Simulation summary

* Mo2W3Al (Cm): DFT-PBEsol speed of sound (longitudinal, polycrystalline) 5.519 km s⁻¹, aggregate shear-wave velocity VS 2.966 km s⁻¹, Debye temperature from elastic constants 396.5 K
* CsCo3O6 (C2/m): DFT-PBEsol speed of sound (longitudinal, polycrystalline) 4.832 km s⁻¹, aggregate shear-wave velocity VS 2.514 km s⁻¹, Debye temperature from elastic constants 347.4 K
* In5AlAs3PSb2 (Pm): PET-OMAD-S (machine-learned potential) speed of sound (longitudinal, polycrystalline) 3.984 km s⁻¹, aggregate shear-wave velocity VS 2.142 km s⁻¹, Debye temperature from elastic constants 232.1 K
* Zr4Rh4SbAs3 (P-43m): GAM speed of sound (longitudinal, polycrystalline) 5.026 km s⁻¹, aggregate shear-wave velocity VS 2.631 km s⁻¹, Debye temperature from elastic constants 325.1 K
* In3Ga3P2Sb3As (P1): MACE-MPA-0+D3(BJ) (machine-learned potential) speed of sound (longitudinal, polycrystalline) 4.134 km s⁻¹, aggregate shear-wave velocity VS 2.140 km s⁻¹, Debye temperature from elastic constants 236.2 K
* URh2B2C (Fmmm): DFT-PBEsol speed of sound (longitudinal, polycrystalline) 5.454 km s⁻¹, aggregate shear-wave velocity VS 2.418 km s⁻¹, Debye temperature from elastic constants 356.2 K
* Al5As3PSb (Cm): MACE-MPA-0 (machine-learned potential) speed of sound (longitudinal, polycrystalline) 5.904 km s⁻¹, aggregate shear-wave velocity VS 3.132 km s⁻¹, Debye temperature from elastic constants 362.2 K
* rock-salt ZnO (Fm-3m): vdW-DF3-opt2 speed of sound (longitudinal, polycrystalline) 6.292 km s⁻¹, aggregate shear-wave velocity VS 3.149 km s⁻¹, Debye temperature from elastic constants 489.9 K [experimental value: ZnO (P63mc): transverse speed of sound 2.72 km/s, Debye temperature 416 K; ZnO (hexagonal, point group 6mm, P63mc): longitudinal speed of sound 6400 m/s (single crystal, extensional mode)]
* RhZnSn (F-43m): PET-OMAD-S (machine-learned potential) speed of sound (longitudinal, polycrystalline) 3.962 km s⁻¹, aggregate shear-wave velocity VS 1.475 km s⁻¹, Debye temperature from elastic constants 188.7 K
* WO3 (Pm-3m): vdW-DF-C09 speed of sound (longitudinal, polycrystalline) 7.820 km s⁻¹, aggregate shear-wave velocity VS 4.333 km s⁻¹, Debye temperature from elastic constants 598.0 K [experimental value: WO3 (phase not stated): Debye temperature 380 K (1 to 55 K, calorimetric, heat capacity)]
* Ba2ZrTaO6 (Fm-3m): DFT-HSE06 speed of sound (longitudinal, polycrystalline) 6.353 km s⁻¹, aggregate shear-wave velocity VS 3.532 km s⁻¹, Debye temperature from elastic constants 484.0 K
* CuZnAs (F-43m): PET-OMAD-S (machine-learned potential) speed of sound (longitudinal, polycrystalline) 3.987 km s⁻¹, aggregate shear-wave velocity VS 1.393 km s⁻¹, Debye temperature from elastic constants 187.8 K
* ScMo2AlIn3 (Fmm2): DFT-PBEsol speed of sound (longitudinal, polycrystalline) 5.251 km s⁻¹, aggregate shear-wave velocity VS 2.869 km s⁻¹, Debye temperature from elastic constants 358.4 K
* LiCdInTeSe2 (P1): DFT-PBEsol speed of sound (longitudinal, polycrystalline) 3.169 km s⁻¹, aggregate shear-wave velocity VS 1.600 km s⁻¹, Debye temperature from elastic constants 175.0 K
* LaNiBi (F-43m): PET-OMat-S (machine-learned potential) speed of sound (longitudinal, polycrystalline) 3.624 km s⁻¹, aggregate shear-wave velocity VS 2.053 km s⁻¹, Debye temperature from elastic constants 231.1 K
* HfTi2Si3 (C2): DFT-PBEsol speed of sound (longitudinal, polycrystalline) 6.638 km s⁻¹, aggregate shear-wave velocity VS 3.879 km s⁻¹, Debye temperature from elastic constants 516.0 K